Simulation summary

Q: What does LDA give for MoNi3 [Pmmm] (remark: doubtful: it includes the strain energy of another functional's geometry)?
A: The E_form is -0.03 eV atom⁻¹.

Task: estimate the LDA result for TiMo2NbC2 [Pm] (remark: doubtful: it includes the strain energy of another functional's geometry).
Answer: E_form -0.44 eV atom⁻¹

Task: estimate the r2SCAN+SOC result for K3WS4 [I-43m].
Answer: E_form -1.14 eV atom⁻¹

Task: estimate the r2SCAN+rVV10 result for BaPbMgO2Br2 [Cm].
Answer: E_form -2.26 eV atom⁻¹

Task: estimate the HSE06 result for Ti5Ru [P4/mmm] (remark: doubtful: it includes the strain energy of another functional's geometry).
Answer: E_form -0.27 eV atom⁻¹

Q: What does r2SCAN+D3(BJ)-ATM+SOC give for Na4AuI2Cl [P2/m]?
A: The E_form is -1.34 eV atom⁻¹.

Task: estimate the PET-OMat-S (machine-learned potential) result for Nb3Co2Cu [P-3m1].
Answer: E_form 0.00 eV atom⁻¹

Q: What does PBEsol give for Si3Ge5 [Amm2]?
A: The E_form is 0.01 eV atom⁻¹.

Task: estimate the PBEsol result for HgZnSe2 [P3m1].
Answer: E_form -0.40 eV atom⁻¹

Task: estimate the PBEsol result for Heusler TiPd2In.
Answer: E_form -0.60 eV atom⁻¹

Q: What does r²SCAN give for YNbO4 [C2/m]?
A: The E_form is -3.41 eV atom⁻¹.

Task: estimate the MACE-MPA-0 (machine-learned potential) result for Li2CdBr4 [P-42m].
Answer: E_form -1.40 eV atom⁻¹

Q: What does SevenNet-l3i5 (machine-learned potential) give for Sr4CdCuP2As2 [Pm]?
A: The E_form is -0.84 eV atom⁻¹.

Task: estimate the r²SCAN result for As2S2Se [Pnnm].
Answer: E_form -0.01 eV atom⁻¹

Task: estimate the rVV10 result for NiSnSeS2 [C2/m].
Answer: E_form -0.33 eV atom⁻¹

Q: What does r2SCAN+rVV10 give for Na2PbGeCl6 [R3]?
A: The E_form is -1.54 eV atom⁻¹.